DFT results

* free pair of neutral calcium and scandium atoms, lowest state identified, atoms colliding head-on, vs. initial relative kinetic energy: scalar-relativistic CCSD(T) (remark: not checked against measurements) distance of closest approach (at 1 eV) 2.565 Å, distance of closest approach (at 10 eV) 1.618 Å, distance of closest approach (at 30 eV) 1.296 Å, distance of closest approach (at 100 eV) 0.965 Å, distance of closest approach (at 300 eV) 0.720 Å, distance of closest approach (at 1000 eV) 0.4814 Å
* free pair of neutral lithium and carbon atoms, lowest state identified, atoms colliding head-on, vs. initial relative kinetic energy: scalar-relativistic r2SCAN (remark: not checked against measurements) distance of closest approach (at 1 eV) 1.265 Å, distance of closest approach (at 3 eV) 1.172 Å, distance of closest approach (at 10 eV) 0.920 Å, distance of closest approach (at 30 eV) 0.640 Å, distance of closest approach (at 100 eV) 0.4189 Å, distance of closest approach (at 300 eV) 0.2661 Å
* an isolated pair of neutral Si and Lu atoms, lowest electronic state found, head-on collision, by centre-of-mass energy: scalar-relativistic r2SCAN (remark: not checked against measurements) distance of closest approach (at 1000 eV) 0.556 Å, distance of closest approach (at 3000 eV) 0.3873 Å
* an isolated pair of neutral Be and Te atoms, lowest electronic state found, head-on collision, by centre-of-mass energy: scalar-relativistic ωB97M-V (remark: not checked against measurements) distance of closest approach (at 1000 eV) 0.3747 Å, distance of closest approach (at 3000 eV) 0.2334 Å
* an isolated pair of neutral Nb and Sn atoms, lowest electronic state found, head-on collision, by centre-of-mass energy: scalar-relativistic LDA (remark: not checked against measurements) distance of closest approach (at 1 eV) 1.964 Å, distance of closest approach (at 3 eV) 1.887 Å, distance of closest approach (at 10 eV) 1.716 Å, distance of closest approach (at 30 eV) 1.488 Å, distance of closest approach (at 100 eV) 1.203 Å, distance of closest approach (at 300 eV) 0.940 Å
* free pair of neutral magnesium and xenon atoms, lowest state identified, atoms colliding head-on, vs. initial relative kinetic energy: scalar-relativistic LDA (remark: not checked against measurements) distance of closest approach (at 1 eV) 2.527 Å, distance of closest approach (at 3 eV) 2.149 Å, distance of closest approach (at 10 eV) 1.758 Å, distance of closest approach (at 30 eV) 1.413 Å, distance of closest approach (at 100 eV) 1.046 Å, distance of closest approach (at 300 eV) 0.785 Å
* an isolated pair of neutral Ca and Mo atoms, lowest electronic state found, head-on collision, by centre-of-mass energy: scalar-relativistic ωB97M-V (remark: not checked against measurements) distance of closest approach (at 1 eV) 2.285 Å, distance of closest approach (at 3 eV) 1.867 Å, distance of closest approach (at 10 eV) 1.564 Å, distance of closest approach (at 30 eV) 1.323 Å, distance of closest approach (at 100 eV) 1.043 Å, distance of closest approach (at 300 eV) 0.808 Å
* free pair of neutral chlorine and ruthenium atoms, lowest state identified, atoms colliding head-on, vs. initial relative kinetic energy: scalar-relativistic Hartree-Fock (remark: not checked against measurements) distance of closest approach (at 1 eV) 1.816 Å, distance of closest approach (at 3 eV) 1.721 Å, distance of closest approach (at 10 eV) 1.531 Å, distance of closest approach (at 30 eV) 1.295 Å, distance of closest approach (at 100 eV) 1.021 Å, distance of closest approach (at 300 eV) 0.797 Å
* free pair of neutral phosphorus and calcium atoms, lowest state identified, atoms colliding head-on, vs. initial relative kinetic energy: scalar-relativistic r2SCAN (remark: not checked against measurements) distance of closest approach (at 1 eV) 1.854 Å, distance of closest approach (at 3 eV) 1.725 Å, distance of closest approach (at 10 eV) 1.487 Å, distance of closest approach (at 30 eV) 1.220 Å, distance of closest approach (at 100 eV) 0.951 Å, distance of closest approach (at 300 eV) 0.685 Å
* free pair of neutral beryllium and osmium atoms, lowest state identified, atoms colliding head-on, vs. initial relative kinetic energy: scalar-relativistic CCSD(T) (remark: not checked against measurements; lacks spin-orbit coupling, which matters here) distance of closest approach (at 1 eV) 1.538 Å, distance of closest approach (at 3 eV) 1.442 Å, distance of closest approach (at 10 eV) 1.263 Å, distance of closest approach (at 30 eV) 1.035 Å, distance of closest approach (at 100 eV) 0.789 Å
* free pair of neutral technetium and antimony atoms, lowest state identified, atoms colliding head-on, vs. initial relative kinetic energy: scalar-relativistic LDA (remark: not checked against measurements) distance of closest approach (at 1000 eV) 0.704 Å, distance of closest approach (at 3000 eV) 0.507 Å
* an isolated pair of neutral C and Ta atoms, lowest electronic state found, head-on collision, by centre-of-mass energy: scalar-relativistic MP2 (remark: not checked against measurements) distance of closest approach (at 300 eV) 0.636 Å, distance of closest approach (at 1000 eV) 0.4366 Å, distance of closest approach (at 3000 eV) 0.2902 Å
* free pair of neutral iron and lead atoms, lowest state identified, atoms colliding head-on, vs. initial relative kinetic energy: scalar-relativistic PBE0 (remark: not checked against measurements; lacks spin-orbit coupling, which matters here) distance of closest approach (at 1 eV) 1.994 Å, distance of closest approach (at 3 eV) 1.882 Å, distance of closest approach (at 10 eV) 1.676 Å, distance of closest approach (at 30 eV) 1.436 Å, distance of closest approach (at 100 eV) 1.152 Å
* free pair of neutral chlorine and tungsten atoms, lowest state identified, atoms colliding head-on, vs. initial relative kinetic energy: scalar-relativistic CCSD(T) (remark: not checked against measurements; lacks spin-orbit coupling, which matters here) distance of closest approach (at 1 eV) 1.725 Å, distance of closest approach (at 3 eV) 1.663 Å, distance of closest approach (at 10 eV) 1.523 Å, distance of closest approach (at 30 eV) 1.322 Å, distance of closest approach (at 100 eV) 1.061 Å
* an isolated pair of neutral Ni and Sn atoms, lowest electronic state found, head-on collision, by centre-of-mass energy: scalar-relativistic r2SCAN (remark: not checked against measurements) distance of closest approach (at 1 eV) 1.797 Å, distance of closest approach (at 3 eV) 1.715 Å, distance of closest approach (at 10 eV) 1.555 Å, distance of closest approach (at 30 eV) 1.348 Å, distance of closest approach (at 100 eV) 1.095 Å, distance of closest approach (at 300 eV) 0.858 Å
* free pair of neutral zinc and indium atoms, lowest state identified, atoms colliding head-on, vs. initial relative kinetic energy: scalar-relativistic LDA (remark: not checked against measurements) distance of closest approach (at 1000 eV) 0.626 Å, distance of closest approach (at 3000 eV) 0.4529 Å
* an isolated pair of neutral P and K atoms, lowest electronic state found, head-on collision, by centre-of-mass energy: scalar-relativistic ωB97M-V (remark: not checked against measurements) distance of closest approach (at 1 eV) 2.075 Å, distance of closest approach (at 3 eV) 1.822 Å, distance of closest approach (at 10 eV) 1.500 Å, distance of closest approach (at 30 eV) 1.232 Å, distance of closest approach (at 100 eV) 0.957 Å, distance of closest approach (at 300 eV) 0.679 Å
* free pair of neutral gallium and silver atoms, lowest state identified, atoms colliding head-on, vs. initial relative kinetic energy: scalar-relativistic r2SCAN (remark: not checked against measurements) distance of closest approach (at 1000 eV) 0.625 Å, distance of closest approach (at 3000 eV) 0.4527 Å
* free pair of neutral neon and selenium atoms, lowest state identified, atoms colliding head-on, vs. initial relative kinetic energy: scalar-relativistic CCSD(T) (remark: not checked against measurements) distance of closest approach (at 1000 eV) 0.440 Å, distance of closest approach (at 3000 eV) 0.2888 Å
* free pair of neutral neon and iodine atoms, lowest state identified, atoms colliding head-on, vs. initial relative kinetic energy: scalar-relativistic r2SCAN (remark: not checked against measurements) distance of closest approach (at 1000 eV) 0.505 Å, distance of closest approach (at 3000 eV) 0.3355 Å
* free pair of neutral potassium and bismuth atoms, lowest state identified, atoms colliding head-on, vs. initial relative kinetic energy: scalar-relativistic ωB97M-V (remark: not checked against measurements) distance of closest approach (at 300 eV) 0.901 Å, distance of closest approach (at 1000 eV) 0.645 Å, distance of closest approach (at 3000 eV) 0.4507 Å
* an isolated pair of neutral Ga atoms, lowest electronic state found, head-on collision, by centre-of-mass energy: scalar-relativistic MP2 (remark: not checked against measurements) distance of closest approach (at 1 eV) 1.832 Å, distance of closest approach (at 3 eV) 1.706 Å, distance of closest approach (at 10 eV) 1.493 Å, distance of closest approach (at 30 eV) 1.257 Å, distance of closest approach (at 100 eV) 1.003 Å, distance of closest approach (at 300 eV) 0.795 Å
* free pair of neutral vanadium and lutetium atoms, lowest state identified, atoms colliding head-on, vs. initial relative kinetic energy: scalar-relativistic LDA (remark: not checked against measurements) distance of closest approach (at 1000 eV) 0.614 Å, distance of closest approach (at 3000 eV) 0.4426 Å
* free pair of neutral carbon and platinum atoms, lowest state identified, atoms colliding head-on, vs. initial relative kinetic energy: scalar-relativistic MP2 (remark: not checked against measurements; lacks spin-orbit coupling, which matters here) distance of closest approach (at 1 eV) 1.261 Å, distance of closest approach (at 3 eV) 1.233 Å, distance of closest approach (at 10 eV) 1.156 Å, distance of closest approach (at 30 eV) 1.028 Å, distance of closest approach (at 100 eV) 0.838 Å